Simulation summary

According to r2SCAN meta-GGA, the (100) facet of CoZrHfSi₂ (space group I-4m2, tetragonal) (3.8 Å thick layer) has a theoretical band gap of 0.00 eV.
At the HSE06 hybrid DFT level, the v_K⁰ defect in K₂Se₅ (space group C2/m, monoclinic) (supercell of 28 atoms, under potassium-rich conditions) (remark: doubtful: it includes the strain energy of another functional's geometry) shows a defect formation energy of 2.98 eV.
According to optB86b-vdW, the (110) surface of Cu2SnS2Se (space group Cmc21) (11.6 Å film) has an ionization energy of 5.10 eV.
According to PET-OMat-S (machine-learned potential), HgGeSe (space group Pmn2₁, orthorhombic) (remark: doubtful: it relaxed to a cell whose proportions differ from the given one's by over 8%) has an energy of formation of -0.15 eV/atom.
According to DD-RSH-CAM, ZrPbSc₂O₆ (space group R3, rhombohedral) has a theoretical widest gap near the Fermi level of 5.411 eV and a theoretical gap between filled and empty levels of 5.411 eV.
According to r2SCAN meta-GGA, the (110) surface of NbW2Mo4 (space group Fmmm) (3.9 Å film) has a density of states within about 0.2 eV of the Fermi level of 0.925 states/eV per atom.
At the DFT (PBEsol) level, the Hf_Zr defect (next to 1 N) in Nb₂Zr₂CN (space group P4mm, tetragonal) (doped with 12.5% hafnium) shows a density of states within about 0.4 eV of the Fermi level of 0.723 states/eV per atom.
At the r2SCAN meta-GGA level, GaIrFe (space group P-62m, hexagonal) shows a density of states within about 0.4 eV of the Fermi level of 0.432 states/eV per atom, a spin polarisation near the Fermi level of -25.90 % and a largest spin moment on one atom of 3.232 μB.
According to PET-OMat-S (machine-learned potential), the v_Pt⁰ defect (site 1 of 2) in PtCaP (space group Pmc2₁, orthorhombic) (24-atom cell, chemical potentials of the pure elements) has a defect formation energy of 1.87 eV.
According to HSE06 hybrid DFT, the Fᵢ⁰ defect in Nb₄VO₁₂ (space group P1, triclinic) (34-atom simulation cell) has a theoretical gap between filled and empty levels of 2.423 eV, a net spin moment of the cell of 1 μB and a largest spin moment on one atom of 0.818 μB.
At the DFT (PBEsol) level, the As_S defect in Zn₅SSe₃Te (space group R3m, rhombohedral) (sublattice concentration 1/4) (remark: doubtful: the moment doesn't fit the electron count, so bands are partly filled on this k-mesh) shows a net spin moment of the cell of 0.554 μB and a largest spin moment on one atom of 0.060 μB.
At the OFR2 level, the Al_Ge defect in A15 Cr₃Ge (sublattice concentration 1/8) (remark: doubtful: it includes the strain energy of another functional's geometry) shows a substitution energy of 0.11 eV.
According to LAK, W₂Ta (space group I4/mmm, tetragonal) has a density of states within about 0.4 eV of the Fermi level of 0.453 states/eV per atom.
According to HSE06 hybrid DFT, Co₅Ru₄ (space group I4/mmm, tetragonal) (remark: doubtful) has an energy of formation of 0.08 eV/atom.
According to PBEsol+DMFT, Hf₂VSe₄S₂ (space group C2/m, monoclinic) has a theoretical band gap of 0.00 eV.
At the DFT (PBEsol) level, the (100) facet of Ir₄Ru₅ (space group I4/mmm, tetragonal) (16.1 Å thick layer) shows a density of states within about 0.2 eV of the Fermi level of 1.109 states/eV per atom.
At the HSE06 hybrid DFT level, Au substituting for Mn in HMnNiO3 (space group Cmc21) (1 in 4) shows a theoretical widest gap near the Fermi level of 3.261 eV, a theoretical gap between filled and empty levels of 3.261 eV, a net spin moment of the cell of 4 μB and a largest spin moment on one atom of 3.451 μB.
At the r2SCAN+rVV10 level, an ultrathin sheet of ReWS₄ (space group Pmmn, orthorhombic) (3-layer) shows a mean distance to the nearest neighbour of 2.384 Å, a height between the outermost atoms of 15.63 Å and a mean spacing of the layers of 6.204 Å.
At the PET-OMat-S (machine-learned potential) level, Zn₃Pd₄Mn (space group Pmmm, orthorhombic) shows a shear modulus (Hill average) of 49.37 GPa, a Young's modulus (Hill average) of 132.1 GPa, a Poisson's ratio (Hill average) of 0.338, a longitudinal speed of sound in a polycrystal of 4.583 km/s, a transverse speed of sound in a polycrystal of 2.268 km/s and an elastic Debye temperature of 309.9 K.
According to r2SCAN meta-GGA, the (101) facet of Fe₂CaSi₂ (space group I4/mmm, tetragonal) (7.2 Å thick layer) has a theoretical band gap of 0.00 eV.
According to r2SCAN meta-GGA, HgCdZn₂Te₃Se (space group Cm, monoclinic) has a volume of 30.2 Å³/atom.
According to HSE06 hybrid DFT, the (110) surface of WCu4Al3 (space group P4/mmm) (7.8 Å film) (remark: doubtful: it includes the strain energy of another functional's geometry) has a surface energy of 1.25 J/m2.
At the PBEsol+DMFT level, the Sn_Ta defect in MnNbTaB₄ (space group Imm2, orthorhombic) (sublattice concentration 1/5) shows a largest lasting moment of a d shell in the paramagnet of 1.950 μB and a largest instantaneous moment of a d shell of 2.560 μB.
According to r2SCAN meta-GGA, a neutral Co-on-Ir antisite in TiIrCo6 (space group P4/mmm) (32-atom cell, from the pure elements) (remark: doubtful) has a defect formation energy of -0.27 eV.
According to DFT (PBEsol), GaZn₂Au₂Sc (space group P-3m1, trigonal) has an energy of formation of -0.44 eV/atom.
According to HSE06 hybrid DFT, the v_Pd⁰ defect in In₄Pd₄Mg₅ (space group P-1, triclinic) (26-atom simulation cell) has a density of states within about 0.4 eV of the Fermi level of 0.240 states/eV per atom.
At the DD-RSH-CAM level, the N_O defect (3-fold site) in SrBaSe₂O₈ (space group R-3, rhombohedral) (sublattice concentration 1/32) shows a theoretical widest gap near the Fermi level of 5.970 eV, a theoretical gap between filled and empty levels of 5.970 eV, a net spin moment of the cell of 1 μB and a largest spin moment on one atom of 0.667 μB.
According to PET-OMAD-S (machine-learned potential), K2Na2CuPdS4 (space group Cm) has a transverse speed of sound in a polycrystal of 2.335 km/s and an elastic Debye temperature of 277.8 K.
According to r2SCAN meta-GGA, a neutral Se vacancy (site 3 of 4) in RbCrSnSe4 (space group Pm) (28-atom cell) has a mean outward shift of the defect site's first shell of neighbours of 0.032 Å and a largest shift of a host atom of 0.242 Å.
At the r2SCAN meta-GGA level, PdCeP (space group P6₃/mmc, hexagonal) shows a largest spin moment on one atom of 0.877 μB.
At the r2SCAN meta-GGA level, ScV2Ga4 (space group I4/mmm) shows a density of states within about 0.2 eV of the Fermi level of 0.457 states/eV per atom.
According to DFT (PBEsol), BaSrMg2Bi4 (space group I4mm) (remark: without LO-TO splitting) has a top optical phonon of 251 cm-1.